Computed values

ordered Sn₀.₅Ge₀.₅O₂(001) slab (P2₁/c, No. 14), slab thickness = 7.4 Å by HSE06@PBE → computed energy gap 2.30 eV
VTaSe₄ (P-6m2, No. 187), neutral vanadium-site vacancy, supercell of 24 atoms by DFT-PBE → N(E) within ~0.4 eV of EF 0.672 states/eV per atom
MnCo(11-20) slab (P-6m2, No. 187), slab thickness = 8.5 Å by DFT-PBE (remark: doubtful) → N(E) within ~0.2 eV of EF 1.952 states/eV per atom
GaBAs₂ (P3m1, No. 156), Te-on-As substitution (next to 4 B), 6.25% Te doping by DFT-PBE → N(E) within ~0.4 eV of EF 0.120 states/eV per atom
BaSrCa₂Nb₄O₁₂ (I4mm, No. 107) by DFT-PBE → E_f -2.79 eV per atom
MoAs₂ (I4/mmm, No. 139) by DFT-PBE → N(E) within ~0.2 eV of EF 0.683 states/eV per atom, Fermi velocity averaged over the Fermi surface 5.580 10⁵ m/s
TiCoNiAl(110) slab (P4mm, No. 99), slab thickness = 8.3 Å by DFT-PBE → work function φ 4.02 eV
K₂LiP (Cmcm, No. 63) by DFT-PBE → ρ 1.676 g/cm3, average distance from each atom to its closest neighbor 2.868 Å, lattice parameter a 9.920 Å, unit-cell edge length b 7.902 Å, c-axis lattice parameter 5.871 Å, mean P–neighbor distance (2 nearest neighbors) 2.400 Å
Cd₂HgTe₃(100) slab (I-4m2, No. 119), slab thickness = 4.7 Å by r2SCAN+D4 → ionization potential (IP) 5.53 eV
Ce₂NAs, (11-20) slab, with a thickness of about 8 Å, orientation given in the ordered crystal's own axes by DFT (r2SCAN) → computed energy gap 0.00 eV
A15 Ta₃Au, Zn-on-Au substitution, 12.5% Zn doping by DFT-PBEsol → N(E) within ~0.4 eV of EF 1.028 states/eV per atom
Fe₃Ni₅ (Amm2, No. 38) by LAK (remark: doubtful: it includes the strain energy of another functional's geometry) → E_f 0.04 eV per atom
GeSb2SeTe3 (R3m), sheet, 1 layer by hybrid DFT (HSE06) → computed minimum direct energy gap 0.545 eV
In₂GaNAs₂ (Imm2, No. 44) by DFT-PBEsol → E_f -0.05 eV per atom
Hf₅N₅O₂ (C2/m, No. 12), neutral Hf-site vacancy (next to 5 N and 1 O), supercell of 36 atoms by DFT-PBE → N(E) within ~0.4 eV of EF 0.094 states/eV per atom
2H-SiC (P6₃mc, No. 186) by DFT-PBEsol → Hill shear modulus 184.6 GPa, Hill-averaged Young's modulus 433.6 GPa, mixing energy relative to Si and C in the P63/mmc structure -286.4 meV per atom, Poisson's ratio (Voigt–Reuss–Hill average) 0.174, speed of sound (longitudinal, polycrystalline) 12.07 km s⁻¹, polycrystalline transverse sound velocity 7.579 km s⁻¹ [experiment: SiC (phase not stated): Poisson's ratio = 0.14 (ceramic), longitudinal speed of sound = 12200 m/s (ceramic, ultrasonic pulse-echo), transverse speed of sound = 7640 m/s (ceramic, density 3.1 g/cm3, acoustic microscopy pulse echo); SiC (α, P63mc): shear modulus = 165 GPa, Young's modulus = 450 GPa (pressureless-sintered dense commercial ceramic)]
HfSnGe₄Si₂O₁₆ (Cm, No. 8) by DFT-PBE → conduction-band effective mass 0.27 m_e
Nb₂CN(100) slab (Imm2, No. 44), slab thickness = 7.5 Å by DFT-PBEsol (remark: doubtful: it includes the strain energy of another functional's geometry) → surface energy γ 3.10 J m-2
Ga₄TeSeS₂, neutral Te-on-Se antisite defect in a sheet, supercell of 32 atoms by hybrid DFT (HSE06) (remark: doubtful) → CBM depth below vacuum 3.73 eV
Zr₃TaC₄ (R-3m, No. 166), neutral Zr-site vacancy (site 2 of 2), supercell of 32 atoms by DFT-PBEsol → N(E) within ~0.4 eV of EF 0.298 states/eV per atom
In₄Te₂SeS (Pm, No. 6), two-dimensional crystal, 2L by PBE+D3(BJ) → average distance from each atom to its closest neighbor 2.669 Å, thickness t measured between outermost atomic centres 14.45 Å, average interlayer spacing 8.618 Å
novgorodovaite (CaCH₂O₃Cl), neutral C-site vacancy, vs. pure elements, 32 atoms/cell by DFT-PBE (remark: doubtful: it includes the strain energy of another functional's geometry) → E_f 3.21 eV
Sc₂AlInN₄ (P2/m, No. 10), Ti-on-Al substitution, 1/4 substitution by DFT-PBEsol → ΔE_sub -0.96 eV
ordered In₀.₅Al₀.₅Sb(11-20) slab (R3m, No. 160), slab thickness = 11.2 Å by HSE06@PBE → computed minimum direct energy gap 1.281 eV
ordered Hf₀.₇₅Zr₀.₂₅O₂ (I-42m, No. 121), neutral interstitial Cu, supercell of 24 atoms by DFT-PBE → maximum host-atom displacement 0.287 Å
rutile WO₂(100) slab, slab thickness = 7.5 Å by AM05 → N(E) within ~0.2 eV of EF 0.352 states/eV per atom
Al₆As₂PSb₃ (P31m, No. 157) by DFT-PBEsol → lattice parameter a 7.191 Å, c-axis lattice parameter 6.842 Å
Ge₂PBr, I-on-Br substitution in a sheet, 1/8 substitution by DFT (LDA) (remark: doubtful) → CBM depth below vacuum 4.57 eV
TaZrCN(110) slab (P4/mmm, No. 123), slab thickness = 6.7 Å by DFT-PBEsol → work function φ 2.96 eV
InAgTe₂(100) slab (P-42₁m, No. 113), slab thickness = 7.3 Å by PET-OMAD-S (machine-learned potential) → surface energy γ 0.12 J m-2
HfCoNiSi₂ (C2/m, No. 12), Al-on-Si substitution (next to 3 Co, 1 Ni and 1 Si), 1/12 substitution by DFT (r2SCAN) → N(E) within ~0.4 eV of EF 0.589 states/eV per atom
GaInAsSb(11-20) slab (R3m, No. 160), slab thickness = 6.5 Å by PET-MAD-S 1.6+D3(BJ) (machine-learned potential) → surface energy γ 0.71 J m-2